Benchmark for Th7Ir3 (P63mc)

Band gap: experiment: 0 eV (D10_2, a metal, no gap) | calculated: DFT (r2SCAN) 0.00 eV